DFT results

Formula & Symmetry & Functional & Formation enthalpy [eV atom⁻¹] \\
\hline
YSc3 & Pmmn & r²SCAN & 0.03 \\
TlBi2PuO8 & C2/m, #12 & r²SCAN & -1.54 \\
C5H7N3OS & P-1 & r²SCAN+rVV10 & -0.13 \\
LaRhGe2Si & I4mm, #107 & r²SCAN & -0.81 \\